Calculated properties

When Rb2Na4AsP [Pmm2] is calculated with DFT (r2SCAN), the E$_{f}$ is -0.5 eV atom⁻¹.